Simulation summary

amorphous InGaZnO4 with 6.9 OH per nm², adsorbed product of the step O-H* + O-Ta(NMe2)4* → (O)2Ta(NMe2)3* + HNMe2 (earlier: Ta(NMe2)5 binds at O-H and loses NMe2 as HNMe2), coverage 0.86 per nm² / r²SCAN on r²SCAN+rVV10 geometries (remark: one small patch, and a learned potential made the glass; the surface is metastable, as it has a lower form; the product may have lower forms) / shift of the vacuum level by the adsorbate (relative to the adsorbate-free surface) -0.99 eV
(101)-oriented α-cristobalite SiO$_{2}$ with a single-silanol surface concentration of 4.9 × 10¹⁴ cm⁻², intact adsorbed BrF3, areal coverage of 0.61 per square nanometer / r²SCAN on r²SCAN+rVV10 geometries / shift of the vacuum level by the adsorbate (relative to the adsorbate-free surface) 0.10 eV
amorphous Al$_{2}$O$_{3}$ with 7.2 OH groups/nm², reacted Zr(NMe2)4 (turned into C8H25N4Zr (with H from the slab, on O)), areal coverage of 0.45 per square nanometer / r²SCAN on r²SCAN+rVV10 geometries (remark: one small patch, and a learned potential made the glass; the surface is metastable, as it has a lower form; other products may be lower) / shift of the vacuum level by the adsorbate (relative to the adsorbate-free surface) -0.08 eV
amorphous Ta$_{2}$O$_{5}$ with 4.7 OH groups/nm², adsorbed product of the step O-Zr(NMe2)3* + H2O → O-Zr(NMe2)2(OH)* + HNMe2 (earlier: Zr(NMe2)4 binds at O-H and loses NMe2 as HNMe2), areal coverage of 0.79 per square nanometer / r²SCAN on r²SCAN+rVV10 geometries (remark: one small patch, and a learned potential made the glass; the surface is metastable, as it has a lower form; one NMe2 had taken a further hydrogen beforehand, which the equation doesn't show; the product may have lower forms) / shift of the vacuum level by the adsorbate (relative to the adsorbate-free surface) -0.25 eV
bare β-Si3N4(0001), reacted hexafluoroacetylacetone (enol) (split into C5HF6O2 (on N and Si) and H (on N)), coverage 0.67 per nm² / r²SCAN on r²SCAN+rVV10 geometries (remark: the surface is metastable, as it has a lower form; other products may be lower) / shift of the vacuum level by the adsorbate (relative to the adsorbate-free surface) 0.25 eV
amorphous HfO2 with 6.7 F per nm², intact adsorbed CO, coverage 0.84 per nm² / r²SCAN on r²SCAN+rVV10 geometries (remark: one small patch, and a learned potential made the glass; the surface is metastable, as it has a lower form) / shift of the vacuum level by the adsorbate (relative to the adsorbate-free surface) -0.20 eV
hydroxylated anatase TiO$_{2}$(001) surface (4.7 terminal OH/nm²), adsorbed product of the step OH* + tBuOH → OtBu* + H2O, areal coverage of 0.78 per square nanometer / r²SCAN on r²SCAN+rVV10 geometries (remark: the real surface's full reconstruction is left out; the product may have lower forms) / shift of the vacuum level by the adsorbate (relative to the adsorbate-free surface) -0.35 eV
Ge(100)-(2×1), with one H on each dimer atom, adsorbed product of the step Ge-H* + SiH3(NiPr2) → Ge-NiPr2* + SiH4, coverage 0.78 per nm² / r²SCAN on r²SCAN+rVV10 geometries (remark: the product may have lower forms) / shift of the vacuum level by the adsorbate (relative to the adsorbate-free surface) -0.32 eV
bare monoclinic ZrO2(-111), reacted WCl6 (split into Cl5W (on O and Zr) and Cl (on Zr)), coverage 0.75 per nm² / r²SCAN on r²SCAN+rVV10 geometries (remark: other products may be lower) / shift of the vacuum level by the adsorbate (relative to the adsorbate-free surface) 0.38 eV
bare Si(111), with adatoms and rest atoms (2×2), intact adsorbed pyridine, coverage 0.65 per nm² / r²SCAN on r²SCAN+rVV10 geometries (remark: the real surface's full reconstruction is left out) / shift of the vacuum level by the adsorbate (relative to the adsorbate-free surface) -0.35 eV
clean (0001) surface of hexagonal La$_{2}$O$_{3}$, reacted F2 (split into 2 × F (on La)), areal coverage of 0.83 per square nanometer / r²SCAN on r²SCAN+rVV10 geometries (remark: other products may be lower) / shift of the vacuum level by the adsorbate (relative to the adsorbate-free surface) 0.29 eV
AlN(10$\bar{1}$0) surface with every topmost Al capped by one NH$_{2}$ and every topmost N by one H, intact adsorbed WF6, areal coverage of 1.08 per square nanometer / r²SCAN on r²SCAN+rVV10 geometries (remark: at best metastable, as a reacted form is lower; a bond of the surface opens) / shift of the vacuum level by the adsorbate (relative to the adsorbate-free surface) 2.01 eV
bare GaN(10-10), intact adsorbed GaMe3, coverage 1.01 per nm² / r²SCAN on r²SCAN+rVV10 geometries (remark: at best metastable, as a reacted form is lower) / shift of the vacuum level by the adsorbate (relative to the adsorbate-free surface) 0.17 eV
bare β-Ga2O3(010), reacted trisilylamine (split into H8NSi3 (on Ga and O) and H (on Ga)), coverage 0.73 per nm² / r²SCAN on r²SCAN+rVV10 geometries (remark: the surface is metastable, as it has a lower form; other products may be lower) / shift of the vacuum level by the adsorbate (relative to the adsorbate-free surface) -0.90 eV
bare InP(110), intact adsorbed MoF6, coverage 0.68 per nm² / r²SCAN on r²SCAN+rVV10 geometries / shift of the vacuum level by the adsorbate (relative to the adsorbate-free surface) 0.45 eV